Ag$_2$CuSbTe$_4$ [I$\bar{4}$2m, tetragonal]
functional: r²SCAN+rVV10
real part of the dielectric function at 633 nm: 6.4
imaginary permittivity ε″ at 633 nm: 6.2

Sr2Pt4ZnSi3 [P-4m2]
functional: r²SCAN
real part of the dielectric function at 633 nm: -7.1
imaginary permittivity ε″ at 633 nm: 13

YAg$_3$In$_2$ [C2/m, monoclinic]
functional: r²SCAN
real part of the dielectric function at 633 nm: -9.7
imaginary permittivity ε″ at 633 nm: 18

MnPd$_4$In$_3$ [P4/mmm, tetragonal]
functional: r²SCAN
real part of the dielectric function at 633 nm: -3.0
imaginary permittivity ε″ at 633 nm: 7.1

LaIn$_7$ [Fm$\bar{3}$m, cubic]
functional: r²SCAN
real part of the dielectric function at 633 nm: -29
imaginary permittivity ε″ at 633 nm: 22

MgScSe2 [R-3m]
functional: r²SCAN
real part of the dielectric function at 633 nm: 3.0
imaginary permittivity ε″ at 633 nm: 1.6

Hf2Cr3Si [P63/mmc]
functional: r²SCAN
real part of the dielectric function at 633 nm: 0.28
imaginary permittivity ε″ at 633 nm: 29

La$_2$Ag$_4$InGa$_3$ [P$\bar{4}$m2, tetragonal]
functional: r²SCAN
real part of the dielectric function at 633 nm: -6.6
imaginary permittivity ε″ at 633 nm: 13

Ti$_3$BiN [Cmcm, orthorhombic]
functional: r²SCAN
real part of the dielectric function at 633 nm: 1.2
imaginary permittivity ε″ at 633 nm: 16

Ta$_3$Zn$_4$ [I4/mmm, tetragonal]
functional: r²SCAN
real part of the dielectric function at 633 nm: 3.3
imaginary permittivity ε″ at 633 nm: 19

TaW5Mo6 [Immm]
functional: r²SCAN
real part of the dielectric function at 633 nm: -1.2
imaginary permittivity ε″ at 633 nm: 23

RuPtGa$_2$ [P4/mmm, tetragonal]
functional: r²SCAN
real part of the dielectric function at 633 nm: 7.0
imaginary permittivity ε″ at 633 nm: 20